formula & space group & system & theory & result \\
\hline
LiMoO$_2$ & F$\bar{4}$3m & - & AMSET without the carriers' screening of phonons (r²SCAN's bands fitted to HSE06's, with spin-orbit coupling) & electron mobility at 900 K (AMSET) 1 cm²/(V s); AMSET-calculated power factor (PF) at 900 K, maximised over electron concentration 6.4 μW/(cm K²); AMSET thermopower at n = 10¹⁹ cm⁻³ and T = 900 K -668 uV/K; maximum n-type thermoelectric figure of merit at 900 K for an assumed κ$_L$ 0.54; electron mobility μ$_e$ at 900 K along the second-highest-mobility axis (AMSET) 1 cm²/(V s); intrinsic electron–polar-phonon scattering rate at 900 K 300.1 per ps \\
ordered PbTe$_{0.2}$S$_{0.8}$ & R$\bar{3}$m & temperature: 300 & Boltzmann equation in PET-MAD, on a structure that the potential relaxed and DFT didn't & average phonon broadening relative to mode frequency at 300 K from the BTE with a machine-learning force field 17.32 % \\
Mo$_3$C$_2$(11$\bar{2}$3) surface & R$\bar{3}$c & - & r2SCAN meta-GGA & vacuum work function 4.6 eV \\
CaHf2O5 & P21/c & - & r2SCAN meta-GGA & net magnetic moment μ 0.0 μB per atom \\
BeAlCrSe$_4$(100) surface & Imma & - & DFT (PBEsol) & γ$_{surf}$ 0.7 J/m2 \\
KCu2ScB2S6 & P63/m & - & HSE06 hybrid DFT & static dielectric constant ε$_0$ 8 \\
Ge3SiS8 & I-4 & - & r²SCAN, of the electrons alone, at long wavelengths & linear birefringence 0.015; refractive index 2.141 \\
YReCo(011) surface & Imma & - & r2SCAN meta-GGA & γ$_{surf}$ 2.3 J/m2 \\
NaPb$_2$Mn$_2$V$_3$O$_{12}$ & I4$_1$/acd & - & r²SCAN+U & maximum local moment m$_{max}$ 4.20 Bohr magnetons; saturation magnetic polarisation J$_s$ 0.00 T; energy by which FM order is favored over the best competing order -1 meV per magnetic atom \\
PbSnS2 & Pmc21 & - & r²SCAN+rVV10, averaged at 300 K & ⟨m$_h$*⟩ 0.54 m0 \\
CdIn$_2$GeN$_4$ & I$\bar{4}$2m & - & r2SCAN meta-GGA & density ρ 6.83 g/cm^3; energy above the convex hull of competing phases 13 meV per atom; cohesive energy 3.70 eV per atom \\
CuGe$_3$Si & P$\bar{3}$m1 & - & r2SCAN meta-GGA & density ρ 5.21 g/cm^3; energy above the convex hull of competing phases 33 meV per atom; cohesive energy 4.02 eV per atom; total density of states (TDOS) at E$_F$ 0.08 per eV per atom \\
AgZn$_2$InTe$_4$ & I$\bar{4}$2m & temperature: 900, bands: hse06, carriers: electrons, doping: 19 & perturbation theory (r²SCAN) & ε$_∞$ (AMSET input) 8.7 \\
ScTi$_2$Co$_2$Sb$_3$ & Pmn2$_1$ & temperature: 600, bands: hse06, doping: 21 & r²SCAN's bands fitted to HSE06's (with spin-orbit coupling) & bandgap of the input band structure (HSE06 with spin-orbit coupling, negative if the bands overlap) 0.29 eV \\
CeHf7O16 & P-42m & - & r2SCAN meta-GGA & density ρ 7.87 g/cm^3; energy above the convex hull of competing phases 71 meV per atom; cohesive energy 7.64 eV per atom \\
Gd$_2$CoIrB$_4$ & Pmn2$_1$ & - & r²SCAN+rVV10 & average volume per atom 12 Å3/atom \\